Simulation summary

## MoSbOF9 (P-1), ISPIN = 1
r²SCAN+rVV10 results
crystal density: 3.97 g cm⁻³
E_coh: 4.18 eV/atom

## Pr2Ti2O5S2 (I4/mmm)
DFT (r2SCAN) results
crystal density: 4.96 g cm⁻³
ΔE vs. competing phases: -17 meV atom⁻¹

## LiNbF6 (R-3), (01-12) surface
HSE06, as a correction to r²SCAN+rVV10 results
HSE06-calculated ionization energy (IE): 12.06 eV
depth of the HSE06 conduction band edge below the vacuum level at the most stable surface: 4.45 eV

## MgCs2Br4 (Pnma)
r²SCAN+rVV10 results
formation enthalpy: -1.93 eV/atom

## Al3IrZr2 (P63/mmc)
DFT (r2SCAN) results
largest site-resolved magnetic moment: 0.38 μB
magnetisation μ_0M: 0.16 T
magnitude of the spin polarization at the Fermi level: 31 %
ferromagnetic stabilization energy relative to the lowest competing magnetic order: 23 meV per magnetic atom

## rock-salt ScAs (Fm-3m)
DFT (r2SCAN) results
rigidity modulus: 61 GPa
Young's modulus (Y): 150 GPa

## paulmooreite (Pb2As2O5), (100)-oriented surface
DFT (r2SCAN) results
surface energy per unit area: 0.17 J/m²

## BaTiO3 (Amm2)
derived from HSE06, and from the study of doping limits (r²SCAN, against HSE06's band edges) results
energy difference between the n-type and p-type doping limits: 3.40 eV